DFT results

| Crystal | Symmetry | System | Functional | net spin moment [μB per atom] |
|---|---|---|---|---|
| Co4PtNi | P6/mmm | at 6 GPa | MS-B86bl | 1.46 |